First-principles data

crystal; symmetry; system; theory; result
Ti4CN3; C2/m; -; GFN1-xTB (tight binding); softest optical mode frequency at q = 0 (negative if unstable) 146.1 1/cm
KBiZr2O6; C2/m; -; MACE-MPA-0 (machine-learned potential); softest optical mode frequency at q = 0 (negative if unstable) -58.03 1/cm
InAlSb2; R3m, No. 160; external pressure of 1 GPa; MACE-MPA-0 (machine-learned potential); softest optical mode frequency at q = 0 (negative if unstable) 38.98 1/cm
γ-CuBr; F-43m, No. 216; +2% strain along the [111] axis, no transverse cell relaxation; PBE+D3(BJ); softest optical mode frequency at q = 0 (negative if unstable) 140.0 1/cm
PbZnS2; R-3m; -; MACE-MPA-0 (machine-learned potential); softest optical mode frequency at q = 0 (negative if unstable) -49.64 1/cm
Al2PAs; R3m, No. 160; -; PBE; "softest optical mode frequency at q = 0 (negative if unstable) 90.37 1/cm; ε∞ (isotropic average) 8.763; polarization-averaged long-wavelength refractive index 2.960; optical birefringence (extraordinary minus ordinary) 0.000"
Co2P; Fm-3m; +2.25% biaxial strain in the (001) plane; PET-OMat-S (machine-learned potential); softest optical mode frequency at q = 0 (negative if unstable) 259.0 1/cm
D019 YAl3; P63/mmc; -2.4% biaxial strain in the (0001) plane; PET-OMAD-S (machine-learned potential); softest optical mode frequency at q = 0 (negative if unstable) 127.3 1/cm
MoSSe; P63mc, No. 186; uniaxial strain ∥ [1-100]: +0.8%; LDA; softest optical mode frequency at q = 0 (negative if unstable) 31.35 1/cm
4H-Ge; P63/mmc, No. 194; under biaxial strain of -1% in the (0001) plane; GFN1-xTB (tight binding); softest optical mode frequency at q = 0 (negative if unstable) 40.61 1/cm
BiSbTe3; Cc, No. 9; -; PET-MAD-S 1.6 (machine-learned potential); softest optical mode frequency at q = 0 (negative if unstable) 29.91 1/cm
δ-WN; -; uniaxial strain ∥ [1-100]: +1.6%; SevenNet-0 (machine-learned potential); softest optical mode frequency at q = 0 (negative if unstable) 305.9 1/cm